Simulation summary

At the r²SCAN level, wurtzite GaN in which Be replaces 6.25% of the cations and 2.08% of the N sites are left vacant for charge compensation (zero stress, single Ga₄₅Be₃N₄₇ SQS, homogeneous polarization switching via the nonpolar h-BN-like phase) (remark: the same calculation in r2SCAN+rVV10 missed its lab check; real films switch at far lower fields) shows an intrinsic switching field from the maximum slope of the energy path, forward of 41.2 MV/cm and an intrinsic E_c from the steepest slope of the path (backward) of 39.6 MV/cm.

According to LDA, wz-Ga₀.₇₅Sc₀.₂₅N with a cation-site Lu concentration of 16.7% (zero stress, single Ga₂₈Sc₁₂Lu₈N₄₈ SQS, homogeneous polarization switching via the nonpolar h-BN-like phase) (remark: the same calculation in r2SCAN+rVV10 missed its lab check; real films switch at far lower fields) has an intrinsic switching field from the maximum slope of the energy path, forward of 13.5 MV/cm and an intrinsic E_c from the steepest slope of the path (backward) of 14.0 MV/cm.

At the LDA level, the polar Pca2₁ phase of Hf₀.₅Zr₀.₅O₂ with 6.25 cat.% Ge (ε = +1% (biaxial), (111) film, Hf₁₅Zr₁₅Ge₂O₆₄ SQS supercell, uniform P reversal, oxygen moving across the cation planes via a Pbcm structure) (remark: the same calculation in r2SCAN+rVV10 missed its lab check; real films switch at far lower fields) shows an intrinsic switching field from the maximum slope of the energy path, forward of 17.3 MV/cm and an intrinsic E_c from the steepest slope of the path (backward) of 20.0 MV/cm.

According to r²SCAN+rVV10, polar orthorhombic (Pca21) Hf0.5Zr0.5O2 with C on 6.25% of the cation sites (stress-free, one quasi-random Hf15Zr15C2O64 cell, uniform polarization reversal with oxygen crossing the cation planes, through Pbcm) (remark: this method missed its lab check; real films switch at far lower fields) has an intrinsic switching field from the maximum slope of the energy path, forward of 29.3 MV/cm and an intrinsic E_c from the steepest slope of the path (backward) of 48.7 MV/cm.

At the r²SCAN level, wz-GaN with a cation-site Sc concentration of 16.7% ((0001)-oriented film at +3% epitaxial strain, biaxial, one Ga₄₀Sc₈N₄₈ special quasirandom structure, uniform switching through the hexagonal layered (h-BN-type) phase) (remark: the same calculation in r2SCAN+rVV10 missed its lab check; real films switch at far lower fields) shows an intrinsic switching field from the maximum slope of the energy path, forward of 25.3 MV/cm and an intrinsic E_c from the steepest slope of the path (backward) of 25.4 MV/cm.

According to LDA, polar orthorhombic (Pca21) HfO2 with Y on 12.5% of the cation sites and Ta on 12.5% of the cation sites (stress-free, one quasi-random Hf24Y4Ta4O64 cell, uniform polarization reversal through the tetragonal structure) (remark: the same calculation in r2SCAN+rVV10 missed its lab check; real films switch at far lower fields) has an intrinsic switching field from the maximum slope of the energy path, forward of 13.5 MV/cm and an intrinsic E_c from the steepest slope of the path (backward) of 14.8 MV/cm.

According to PBEsol, the polar Pca2₁ phase of HfO₂ with 6.25 cat.% Ti (ε = +2% (biaxial), (111) film, Hf₃₀Ti₂O₆₄ SQS supercell, uniform P reversal, oxygen moving across the cation planes via a Pbcm structure) (remark: the same calculation in r2SCAN+rVV10 missed its lab check; real films switch at far lower fields) has an intrinsic switching field from the maximum slope of the energy path, forward of 16.9 MV/cm and an intrinsic E_c from the steepest slope of the path (backward) of 17.8 MV/cm.

According to r²SCAN, the polar Pca2₁ phase of Hf₀.₅Zr₀.₅O₂ with 6.25 cat.% Ce ((001) film, -3% biaxial strain, Hf₁₅Zr₁₅Ce₂O₆₄ SQS cell, homogeneous polarization switching via the tetragonal phase) (remark: the same calculation in r2SCAN+rVV10 missed its lab check; real films switch at far lower fields) has an intrinsic switching field from the maximum slope of the energy path, forward of 13.1 MV/cm and an intrinsic E_c from the steepest slope of the path (backward) of 12.7 MV/cm.